Calculated properties

r2SCAN+rVV10 run on Sc/Mo co-substituted HfO₂ (monoclinic, P21/c) with cation fractions of 12.5% and 6.25%, respectively, unstressed, disorder represented by a single Hf₂₆Sc₄Mo₂O₆₄ quasirandom cell finished: monoclinic angle = 99.2 degrees, volume per cation site = 33.89 Å³
DD-r2SCAN run on bixbyite In2O3 (space group Ia-3), N on O's site next to a vacancy of O, net spin 1 μB at charge +2 and 0 μB at charge +1, in a metastable form at charge +2 (remark: one charge is never the lowest (negative U)) finished: mass-weighted displacement ΔQ between the charge states (+2/+1) = 3.54 amu^½ Å, largest displacement of an atom between the charge states (+2/+1) = 0.32 Å
r2SCAN+rVV10 run on freestanding (110)-oriented rutile SnO₂ (P42/mnm) film 6 cation layers thick, unterminated 2×1 slab cell, 43 Å², 1 Ti replacing Sn, dopants in the middle of the slab (remark: not checked against measurements) finished: solution energy (taking up rutile TiO2 and giving off rutile SnO2) = 0.348 eV per Ti, magnitude of the change on doping in the vacuum-level step = 0.11 eV
RPBE on r2SCAN geometries run on hafnium nitride (space group Fm3̄m), iridium on the hafnium site, Δμi ≤ 0 and vacancy E_f ≥ 0 as the only bounds on the rich limits, no limits from other compounds (remark: not checked against measurements) finished: solution energy (Hf-rich, Ir from bulk Ir) = 4.10 eV, solution energy (N-rich, Ir from bulk Ir) = 3.33 eV
optB86b-vdW run on MoS₂, 6 layers, stacking AbA BcB AbA BcB CaC BcB, stacking written from the bottom layer up, anion sites capitalized (remark: not checked against measurements) finished: lattice constant (fixed at the lone layer's) = 3.161 Å, electrostatic potential step (vacuum above minus below) = -59.5 mV, out-of-plane 2D polarization (positive upward) = -0.527 pC/m
r2SCAN+rVV10 run on polar orthorhombic HfO₂ (space group Pca2_1) with 3.12% of the cations replaced by Ba and 3.12% by W, zero stress, single Hf₃₀BaWO₆₄ SQS cell, homogeneous polarization switching with polar and spacer layers interchanged finished: volume per cation site (at the transition state) = 35.32 Å³, calculated band gap (at the transition state) = 3.22 eV
DFT (PBEsol) run on polar orthorhombic (Pca21) Hf0.75Zr0.25O2 with Al on 6.25% of the cation sites and compensating vacancies on 1.56% of the O sites, stress-free, one quasi-random Hf23Zr7Al2O63 cell (remark: not checked against measurements) finished: lattice constant a = 5.226 Å, lattice constant b = 5.005 Å, lattice constant c = 5.038 Å
r2SCAN+rVV10 on rescaled r2SCAN geometries run on titanium monosilicide (space group Pnma), V_Ti–P complex, P coordinated by 2 Si and 6 Ti, one Si atom displaced from its own site onto the Ti sublattice (remark: not checked against measurements) finished: binding energy of interstitial P to the vacancy (positive if they attract, without zero-point energy) = 2.90 eV, binding energy of interstitial P to the vacancy (positive if they attract, with zero-point energy from r2SCAN) = 2.91 eV
r2SCAN meta-GGA run on zinc selenide, palladium on the zinc site finished: Bader charge of the Pd atom (defect charge 0) = 0.29 e, Bader charge of the Pd atom (defect charge -1) = 0.13 e
r2SCAN meta-GGA run on non-crystalline In–Ga–Zn oxide with [In]:[Ga]:[Zn] = 1:3:6, interstitial H (charge +1) (remark: not checked against measurements; a learned potential made the glass; with the core hole its sign may differ; some sites aren't minima in HSE06; some sites include a lasting rearrangement of the glass) finished: scatter (1σ) of the initial-state O 1s binding-energy shift (among 31 sites, each averaged over the O other than a hydroxyl's within 4 Å of the defect, relative to the same atoms without it) = 0.08 eV
r2SCAN+rVV10 run on amorphous SiO₂ with a surface OH density of 4.1 nm⁻², band of the Si-O stretch of OH bonded to Si (the lower in wavenumber of 2 such; one mode per cell) at the reacting site after the step O-H* + SiMe3(NC4H8) → O-SiMe2(NC4H8)* + CH4, cell area 1.5 nm² (remark: one small patch, and a learned potential made the glass; the product may have lower forms) finished: mean length of the stretching bonds = 1.626 Å, Cartesian force constant between the bond's two atoms (along the bond) = 25.8 eV/Å², share of the named motion in the band = 70 %
rev-vdW-DF2 run on reaction Rh(EtCp)(chd)* + O* → Rh(cyclo[C(CHCH3)CHCHCHCH])(chd)* + OH* on Rh(100), chd: 1,3-cyclohexadiene (remark: this method missed its lab check) finished: activation barrier from the separately adsorbed reactants = 0.87 eV
DFT (PBEsol) run on Si(110) surface with all other sites capped by H, band of the bend of SiH bonded to three Si (4 modes per cell) beside the reacting site before the step AsH3(g) → AsH2* + H* (at two bonded surface atoms (bare Si and bare Si)), cell area 1.3 nm² (remark: not checked against measurements; rough, from few k-points) finished: infrared intensity (per cell, summed over both in-plane directions) = 1100 km/mol
optB88-vdW//rev-vdW-DF2 run on the reaction Ni(Me-amd)2(g) + 2 SiH(CH3)3(g) → Ni(s) + 2 [CH3][N]1[SiH]2[N]([CH3])[C]12[CH3](g) + 3 C2H6(g), Me-amd: N,N'-dimethylacetamidinate (remark: this method missed its lab check, putting depositions too far uphill) finished: electronic reaction energy = 1.21 eV, reaction free energy with each gas at 1 bar (200 °C) = -0.06 eV, reaction free energy with each gas at 1 bar (300 °C) = -0.33 eV, reaction free energy with each gas at 1 bar (400 °C) = -0.59 eV
PBEsol ΔSCF on HSE06 geometries run on amorphous ZrO2 on amorphous SiO2, O atom (bonded to 1 H at 0.97 Å and 3 Zr at 2.16 to 2.37 Å; bonded to the added H; 4.5 Å into the amorphous ZrO2 from the interface) at interstitial H (charge +1; 4.6 Å into the amorphous ZrO2 from the interface) in a stack (remark: atoms' shifts narrowly missed their lab check; one small model of the interface) finished: core-level O 1s binding-energy shift (relative to the same atom without the defect) = 2.19 eV, initial-state part of the O 1s shift (relative to the same atom without the defect) = 1.41 eV, final-state (screening) part of the O 1s shift (relative to the same atom without the defect) = 0.78 eV
r2SCAN+rVV10//rev-vdW-DF2 run on HI on the (110) surface of molybdenum precovered with 4.5 N(CH₃)₂ species per nm², surface cell area 1.12 nm² (remark: the same calculation in rev-vdW-DF2 missed its lab check on clean surfaces; the layer rearranges into a higher form than its reference, and a lower one may exist) finished: adsorption energy (negative if bound) = -0.49 eV